First-principles data

PBE0@PBE gives Ge2N2O (No. 36) a calculated minimum direct band gap of 5.144 eV.
GGA-PBEsol gives an atomically thin sheet of antimony(III) telluride an IP of 4.94 eV.
GGA-PBE gives GeSi2N4 (Cc) (+1.6% uniaxial strain along [100], other dimensions held) a uniaxial stress σ (positive in tension) of 5.297 GPa.
rev-vdW-DF2 gives WMoSb2I2 (No. 187) a density of 8.828 g/cm³, a mean NN distance of 2.803 angstrom, a lattice parameter a of 3.398 angstrom, a c lattice constant of 14.62 angstrom and an average of the 3 shortest interatomic distances from the Sb site of 2.797 angstrom.
GGA-PBEsol predicts that Au2NiSn3 (No. 167) has a formation energy per atom of -0.20 eV atom⁻¹.
LDA predicts that SnSi3 (Fmm2) (+1.8% shear strain between [100] and [001]) has a ΔE vs. the undeformed cell of 1.023 meV per atom and a shear stress τ of 0.766 GPa.
LDA gives Sr2MoCrO6 (No. 123) (remark: not the ground state) a net magnetic moment μ of 0.19 μB per atom.
MACE-MPA-0 (machine-learned potential) gives RuCo2Si6 (No. 164) (remark: without LO-TO splitting) a highest optical phonon frequency at Γ of 355 cm-1.